First-principles data

1. rhombohedral Hf2ZrN2 in R-3m: PET-MAD-S 1.6 (machine-learned potential) elastic stiffness constant C44 109.7 GPa, Poisson's ratio (Hill) 0.249, polycrystalline longitudinal elastic wave velocity v_l 5.388 km s⁻¹, transverse elastic wave velocity in the polycrystal 3.114 km s⁻¹, Debye temperature from elastic wave velocities 426.2 K
2. monoclinic Sr3Al2As4 in C2/c, (100)-plane biaxial strain: -0.75%: DFT (r2SCAN) maximum first-shell As–neighbour separation r_max 2.523 Å, relative change in the (100) interplanar spacing 0.452 %